Computed values

γ-iron orthosilicate (Fd-3m) by PBEsol+DMFT at 600 K with no U on the anions -> photon energy at which an insulator's DMFT absorption coefficient reaches 5 μm⁻¹ 4.4 eV, optical absorption coefficient α at λ = 633 nm (DMFT) 0.0 per μm, DMFT reflectance at 633 nm 10 %, energy gap of the paramagnetic state in the DFT+DMFT calculation of optical properties 2.2 eV, DMFT solar absorptance of a 200 nm film 2 %
Mg4VO5 (I4/m) by r2SCAN+DMFT at 600 K with no U on the anions -> photon energy at which an insulator's DMFT absorption coefficient reaches 5 μm⁻¹ 4.2 eV, fraction of incident solar energy absorbed by the 200 nm insulating layer in DMFT 0.00 %, optical absorption coefficient α at λ = 633 nm (DMFT) 0.0 per μm, DMFT reflectance at 633 nm 8 %, energy gap of the paramagnetic state in the DFT+DMFT calculation of optical properties 2.5 eV
AlVWO6 (Pbcn) by r2SCAN+DMFT at 600 K with no U on the anions -> photon energy at which an insulator's DMFT absorption coefficient reaches 5 μm⁻¹ 1.9 eV, DMFT solar absorptance of a 200 nm film 54 %, optical absorption coefficient α at λ = 633 nm (DMFT) 5.2 per μm, DMFT reflectance at 633 nm 20 %
Fe2O3 (ferric oxide) (Ia-3) by PBEsol+DMFT at 600 K with no U on the anions -> photon energy at which an insulator's DMFT absorption coefficient reaches 5 μm⁻¹ 3.3 eV, optical absorption coefficient α at λ = 633 nm (DMFT) 0.0 per μm, DMFT reflectance at 633 nm 11 %, energy gap of the paramagnetic state in the DFT+DMFT calculation of optical properties 3.1 eV, DMFT solar absorptance of a 200 nm film 4 %; vs measured: band gap = 1.9 eV (β)